Calculations on BaLa2CuS4 (space group Cmcm) with r²SCAN+rVV10 yield a L* (CIELAB colour) of 50, a CIE a* of 0.00, a yellowness (b*) of -10 and a C* value in CIELAB color space of 10.
Calculations on Th2NpN5 (space group C2/c) with r²SCAN yield an electron effective mass at 8° from the c axis of 9.4 mₑ, an electron effective mass at 8° from the normal to the bc plane of 16 mₑ and an electron effective mass along b of 38 mₑ.
Calculations on Sr2PtAu3Ga4 (space group P-4m2) with r²SCAN yield an E_form of -0.70 eV/atom.
With r²SCAN+rVV10, we obtain for Sr2NiIrGe2 (space group Ibam) a per-atom electron population of the occupied Ge(4p) states of 3.3 and a germanium 4p band centre (filled states only, Fermi level at zero) of -3.16 eV.
Calculations on β-lithium ditellurite with r²SCAN yield a NN Te–O separation of 1.85 Å and a NN Li–O separation of 1.94 Å.
Calculations on CdBrF (space group P2_1/m) with r²SCAN+rVV10 yield a NN Cd–F separation of 2.22 Å and a NN Cd–Br separation of 2.72 Å.
With r²SCAN+rVV10, we obtain for AgSb6Te10 (space group R-3m) an interband part of Im ε(ω) at a photon energy of 0.5 eV of 35, an interband part of Im ε(ω) at a photon energy of 0.75 eV of 17, an interband part of Im ε(ω) at a photon energy of 1 eV of 17, an interband part of Im ε(ω) at a photon energy of 1.25 eV of 28, an interband part of Im ε(ω) at a photon energy of 1.5 eV of 46 and an interband part of Im ε(ω) at a photon energy of 2 eV of 48.
With r²SCAN, we obtain for Sc2Rh2Ga (space group Immm) a plasma frequency of 4.00 eV, a Fermi velocity vF (rms) of 4.47 ×10⁵ m/s, a λ × ρ0 of 15.2 ×10⁻¹⁶ Ω m², a ħω_p,min of 2.88 eV, a highest plasma frequency ωp in any direction of 5.37 eV and a figure of merit ρλ along the optimal transport axis of 9.42 ×10⁻¹⁶ Ω m².